DFT results

According to ωB97X-D3(BJ), the gas-phase ligand exchange Hf(N(CH3)2)4 + SiH2Cl2 → Hf(N(CH3)2)3Cl + SiH2ClN(CH3)2 has an entropy of reaction at 298 K and 1 bar of -1.8 J/(mol K) and a reaction zero-point energy change ΔE_ZPE of 6.5 kJ mol⁻¹. At the ωB97X-D3(BJ) level, the gas-phase protolysis Ta(OH)2Cl3 + H2O → Ta(OH)3Cl2 + HCl shows an entropy of reaction at 298 K and 1 bar of -5.3 J/(mol K) and a reaction zero-point energy change ΔE_ZPE of -6.6 kJ mol⁻¹. At the ωB97X-D3(BJ) level, the gas-phase protolysis Ni(CH2CHCH2)Cp + CH3CH(CH3)OH → Ni(CH3CH(CH3)O)Cp + CH3CHCH2 shows an entropy of reaction at 298 K and 1 bar of 19.6 J/(mol K) and a reaction zero-point energy change ΔE_ZPE of -3.5 kJ mol⁻¹. At the ωB97X-D3(BJ) level, the protolytic elimination of HBr from BH₂Br + H₂ to form BH₃ in the gas phase shows an entropy of reaction at 298 K and 1 bar of 10.5 J/(mol K) and a reaction zero-point energy change ΔE_ZPE of 4.2 kJ mol⁻¹.